Computed values

When an O atom (bonded to 3 In and 1 Ga; 3.18 Å from the defect) at an O vacancy (charge 0; the missing O was bonded to 2 In and 1 Ga; nearest metals Ga at 1.6 Å, In at 2.0 Å, In at 2.3 Å, In at 3.6 Å and In at 3.7 Å) in a-In-Ga-O (cation ratio In:Ga = 1:1) is calculated with r2SCAN meta-GGA (remark: not checked against measurements; a learned potential made the glass; with the core hole its sign may differ), the initial-state O 1s core-level binding energy shift relative to the O average in the defect-free film is 0.69 eV and the initial-state O 1s core-level binding energy shift relative to the same atom in the defect-free structure is 0.07 eV.
We ran r2SCAN meta-GGA on an O atom (bonded to 4 Zn; 3.92 Å from the defect) at interstitial H (charge +1; as a hydroxyl; nearest metals Ga at 2.2 Å, Zn at 2.3 Å, Zn at 2.3 Å, Zn at 2.7 Å and Zn at 2.8 Å) in In-Ga-Zn oxide (amorphous, 1:3:6 metal atomic ratio) (remark: not checked against measurements; a learned potential made the glass; includes a lasting rearrangement of the glass; without the cell's charged background, about 0.2 eV higher per unit of positive charge; with the core hole its sign may differ) and found that its initial-state O 1s core-level binding energy shift relative to the O average in the defect-free film is 0.15 eV and its initial-state O 1s core-level binding energy shift relative to the same atom in the defect-free structure is 0.15 eV.
We ran r2SCAN meta-GGA on an O atom (bonded to 3 In; 1.72 Å from the defect) at interstitial H (charge +1; as a hydroxyl; nearest metals In at 2.3 Å, In at 2.6 Å, In at 2.7 Å, In at 2.9 Å and In at 3.3 Å) in amorphous In-Ga-Zn oxide (In:Ga:Zn = 3:1:1) (remark: not checked against measurements; a learned potential made the glass; includes a lasting rearrangement of the glass; without the cell's charged background, about 0.2 eV higher per unit of positive charge; with the core hole its sign may differ) and found that its initial-state O 1s core-level binding energy shift relative to the O average in the defect-free film is -0.29 eV and its initial-state O 1s core-level binding energy shift relative to the same atom in the defect-free structure is -0.12 eV.
We ran r2SCAN meta-GGA on an O atom (bonded to 3 In and 1 Zn; 2.62 Å from the defect) at an O vacancy with one H 2.0 Å away (charge -1; as H on metal; the missing O was bonded to 3 In and 1 Zn; the metals nearest to the vacant site are Zn at 1.5 Å, In at 2.0 Å, In at 2.3 Å, In at 2.8 Å and In at 3.0 Å) in a-In-Zn-O (cation ratio In:Zn = 1:1) (remark: not checked against measurements; a learned potential made the glass; it may ionize in a larger cell; metals trap two of the electrons, and in HSE06 such forms are almost never as stable as charge +1; without the cell's charged background, about 0.2 eV higher per unit of positive charge; with the core hole its sign may differ) and found that its initial-state O 1s core-level binding energy shift relative to the O average in the defect-free film is -0.14 eV and its initial-state O 1s core-level binding energy shift relative to the same atom in the defect-free structure is 0.07 eV.
When an O atom (bonded to 3 In and 1 Zn; 3.88 Å from the defect) at an O vacancy with one H 4.1 Å away (charge +1; as H on metal; the missing O was bonded to 4 In; the metals nearest to the vacant site are In at 2.2 Å, In at 2.3 Å, In at 2.5 Å, In at 2.7 Å and Zn at 2.9 Å) in a-In-Zn-O (cation ratio In:Zn = 5:1) is calculated with r2SCAN meta-GGA (remark: not checked against measurements; a learned potential made the glass; without the cell's charged background, about 0.2 eV higher per unit of positive charge; with the core hole its sign may differ), the initial-state O 1s core-level binding energy shift relative to the O average in the defect-free film is 0.20 eV and the initial-state O 1s core-level binding energy shift relative to the same atom in the defect-free structure is 0.05 eV.
When an O atom (bonded to 2 Ga and 1 Zn; 3.50 Å from the defect) at an O vacancy (charge 0; the missing O was bonded to 1 In, 1 Ga and 1 Zn; nearest metals Ga at 1.7 Å, Zn at 1.7 Å, In at 2.9 Å, Ga at 3.1 Å and Ga at 3.2 Å) in In-Ga-Zn oxide (amorphous, 1:2:1 metal atomic ratio) is calculated with r2SCAN meta-GGA (remark: not checked against measurements; a learned potential made the glass; includes a lasting rearrangement of the glass; with the core hole its sign may differ), the initial-state O 1s core-level binding energy shift relative to the O average in the defect-free film is 0.05 eV and the initial-state O 1s core-level binding energy shift relative to the same atom in the defect-free structure is -0.11 eV.
When an O atom (bonded to 3 Ga; to 4 Ga without the defect; 2.30 Å from the defect) at an O vacancy holding one H (charge +1; as H on metal; the missing O was bonded to 3 Ga; nearest metals Ga at 1.9 Å, Ga at 2.1 Å, Ga at 2.1 Å, Ga at 3.0 Å and Ga at 3.2 Å) in amorphous form of Ga₂O₃ is calculated with r2SCAN meta-GGA (remark: not checked against measurements; a learned potential made the glass; without the cell's charged background, about 0.2 eV higher per unit of positive charge; with the core hole its sign may differ), the initial-state O 1s core-level binding energy shift relative to the O average in the defect-free film is -0.09 eV and the initial-state O 1s core-level binding energy shift relative to the same atom in the defect-free structure is 0.27 eV.
We ran r2SCAN meta-GGA on an O atom (bonded to 3 In; 3.91 Å from the defect) at interstitial H (charge +1; as a hydroxyl; nearest metals Ga at 2.3 Å, In at 2.5 Å, Ga at 2.8 Å, In at 2.9 Å and Zn at 3.0 Å) in In-Ga-Zn oxide (amorphous, 5:1:3 metal atomic ratio) (remark: not checked against measurements; a learned potential made the glass; includes a lasting rearrangement of the glass; without the cell's charged background, about 0.2 eV higher per unit of positive charge; with the core hole its sign may differ) and found that its initial-state O 1s core-level binding energy shift relative to the O average in the defect-free film is -0.23 eV and its initial-state O 1s core-level binding energy shift relative to the same atom in the defect-free structure is 0.10 eV.
We ran r2SCAN meta-GGA on an O atom (bonded to 3 Ga; 3.64 Å from the defect) at interstitial H (charge -1; as a hydroxyl; nearest metals Zn at 2.4 Å, Zn at 2.5 Å, Ga at 2.6 Å, Zn at 2.7 Å and Ga at 3.2 Å) in amorphous Ga-Zn oxide (Ga:Zn = 1:2) (remark: not checked against measurements; a learned potential made the glass; the structure isn't a minimum in HSE06; metals trap two of the electrons, and in HSE06 such forms are almost never as stable as charge +1; includes a lasting rearrangement of the glass; without the cell's charged background, about 0.2 eV higher per unit of positive charge; with the core hole its sign may differ) and found that its initial-state O 1s core-level binding energy shift relative to the O average in the defect-free film is 0.71 eV and its initial-state O 1s core-level binding energy shift relative to the same atom in the defect-free structure is -0.20 eV.
We ran r2SCAN meta-GGA on an O atom (bonded to 1 In, 1 Ga and 2 Zn; 3.17 Å from the defect) at an O vacancy holding one H (charge -1; as H on metal; the missing O was bonded to 2 In and 2 Zn; nearest metals Zn at 1.9 Å, In at 2.1 Å, Zn at 2.7 Å, In at 3.0 Å and Ga at 3.2 Å) in In-Ga-Zn oxide (amorphous, 1:1:2 metal atomic ratio) (remark: not checked against measurements; a learned potential made the glass; metals trap two of the electrons, and in HSE06 such forms are almost never as stable as charge +1; without the cell's charged background, about 0.2 eV higher per unit of positive charge; with the core hole its sign may differ) and found that its initial-state O 1s core-level binding energy shift relative to the O average in the defect-free film is 0.23 eV and its initial-state O 1s core-level binding energy shift relative to the same atom in the defect-free structure is -0.24 eV.
We ran r2SCAN meta-GGA on an O atom (bonded to 4 In; 3.00 Å from the defect) at interstitial H (charge -1; as a hydroxyl; nearest metals In at 2.5 Å, In at 2.6 Å, In at 2.8 Å, In at 2.9 Å and In at 3.3 Å) in amorphous form of In₂O₃ (remark: not checked against measurements; a learned potential made the glass; it may ionize in a larger cell; metals trap two of the electrons, and in HSE06 such forms are almost never as stable as charge +1; without the cell's charged background, about 0.2 eV higher per unit of positive charge; with the core hole its sign may differ) and found that its initial-state O 1s core-level binding energy shift relative to the O average in the defect-free film is 0.26 eV and its initial-state O 1s core-level binding energy shift relative to the same atom in the defect-free structure is 0.27 eV.
When an O atom (bonded to 3 Ga; 2.62 Å from the defect) at interstitial H (charge +1; as a hydroxyl; nearest metals Ga at 2.3 Å, Ga at 2.5 Å, Zn at 2.6 Å, Ga at 2.6 Å and Zn at 3.1 Å) in a-Ga-Zn-O (cation ratio Ga:Zn = 5:1) is calculated with r2SCAN meta-GGA (remark: not checked against measurements; a learned potential made the glass; without the cell's charged background, about 0.2 eV higher per unit of positive charge; with the core hole its sign may differ), the initial-state O 1s core-level binding energy shift relative to the O average in the defect-free film is 0.45 eV and the initial-state O 1s core-level binding energy shift relative to the same atom in the defect-free structure is -0.02 eV.
We ran r2SCAN meta-GGA on an O atom (bonded to 2 In and 2 Zn; 3.52 Å from the defect) at interstitial H (charge +1; as a hydroxyl; nearest metals Zn at 2.2 Å, Zn at 2.5 Å, In at 2.7 Å, In at 2.8 Å and Zn at 2.8 Å) in a-In-Zn-O (cation ratio In:Zn = 1:3) (remark: not checked against measurements; a learned potential made the glass; without the cell's charged background, about 0.2 eV higher per unit of positive charge; with the core hole its sign may differ) and found that its initial-state O 1s core-level binding energy shift relative to the O average in the defect-free film is 0.04 eV and its initial-state O 1s core-level binding energy shift relative to the same atom in the defect-free structure is 0.10 eV.
When an O atom (bonded to 4 Zn; 3.06 Å from the defect) at an O vacancy holding one H (charge +1; as H on metal; the missing O was bonded to 1 In and 3 Zn; nearest metals In at 2.0 Å, Zn at 2.1 Å, Zn at 2.3 Å, Zn at 3.1 Å and Zn at 3.2 Å) in a-In-Zn-O (cation ratio In:Zn = 1:5) is calculated with r2SCAN meta-GGA (remark: not checked against measurements; a learned potential made the glass; without the cell's charged background, about 0.2 eV higher per unit of positive charge; with the core hole its sign may differ), the initial-state O 1s core-level binding energy shift relative to the O average in the defect-free film is 0.17 eV and the initial-state O 1s core-level binding energy shift relative to the same atom in the defect-free structure is 0.13 eV.
We ran r2SCAN meta-GGA on an O atom (bonded to 3 In and 1 Zn; 2.59 Å from the defect) at interstitial H (charge +1; as a hydroxyl; nearest metals Zn at 2.4 Å, Zn at 2.4 Å, In at 2.6 Å, Ga at 2.7 Å and In at 2.9 Å) in In-Ga-Zn oxide (amorphous, 5:1:6 metal atomic ratio) (remark: not checked against measurements; a learned potential made the glass; without the cell's charged background, about 0.2 eV higher per unit of positive charge; with the core hole its sign may differ) and found that its initial-state O 1s core-level binding energy shift relative to the O average in the defect-free film is 0.25 eV and its initial-state O 1s core-level binding energy shift relative to the same atom in the defect-free structure is 0.06 eV.
When an O atom (bonded to 4 Zn; 3.50 Å from the defect) at an O vacancy (charge +2; the missing O was bonded to 4 Zn; nearest metals Zn at 2.1 Å, Zn at 2.6 Å, Zn at 2.7 Å, Zn at 2.8 Å and Zn at 3.4 Å) in a-Ga-Zn-O (cation ratio Ga:Zn = 1:5) is calculated with r2SCAN meta-GGA (remark: not checked against measurements; a learned potential made the glass; without the cell's charged background, about 0.2 eV higher per unit of positive charge; with the core hole its sign may differ), the initial-state O 1s core-level binding energy shift relative to the O average in the defect-free film is 0.21 eV and the initial-state O 1s core-level binding energy shift relative to the same atom in the defect-free structure is -0.06 eV.